Simulation summary

PdTl2F6 (Fm-3m), -0.75% uniaxial strain along [110] / LDA / ΔE vs. the undeformed cell: 0.073 meV atom⁻¹ / uniaxial stress (tension positive): -0.193 GPa